Calculated properties

At the r2SCAN level, SrCu₆Sn₂ [P4/mmm] shows a Fermi-level density of states of 0.30 per eV per atom.

According to r2SCAN, ScCuGa₅ [P4/mmm] has an average Bader charge of Sc of 1.43 e, an average Bader charge of Cu of -0.37 e and an average Bader charge of Ga of -0.21 e.

According to r2SCAN+U+rVV10, C₁₀H₁₈MnN₄O₁₀ [C2/m] has a calculated E_gap of 1.52 eV.

At the r2SCAN level, HfZnSi [Pnma] shows an imaginary part of the interband dielectric function at 3 eV of 16 and an imaginary part of the interband dielectric function at 5 eV of 12.

According to r2SCAN shifted to the HSE06 gap, cesium perbromate [I4₁/amd] has an absorption threshold for vertical transitions at α = 1 μm⁻¹ of 6.30 eV, a calculated energy difference ΔE (absorption onset minus band gap) of 0.70 eV, an absorption threshold for vertical transitions at α = 10 μm⁻¹ of 6.99 eV, an α_direct at λ = 589 nm of 0.00 per μm and a photovoltaic efficiency limit of a 0.5 μm film from direct optical transitions of 0.0 %.

According to r2SCAN, MgMnRh2C [P4/mmm] has a reflectivity at 450 nm of 52 %, a reflectivity at 550 nm of 51 %, a reflectivity at 633 nm of 51 % and a reflectivity at 650 nm of 51 %.

According to r2SCAN, PtInSb [P4/nmm] has a zz component of the In electric-field-gradient tensor in its principal axis system of 4.68 ×10²¹ V/m², an EFG asymmetry (In) of 0.00, an In NQCC (absolute value) of 87.4 MHz, a highest ν_NQR(In) of 14.6 MHz, a zz component of the Sb electric-field-gradient tensor in its principal axis system of -5.37 ×10²¹ V/m² and an EFG asymmetry (Sb) of 0.00.

At the r2SCAN level, V-phase Mg₂Cu₆Al₅ shows an average Bader charge of Mg of 1.60 e, an average Bader charge of Cu of -1.55 e and an average Bader charge of Al of 1.22 e.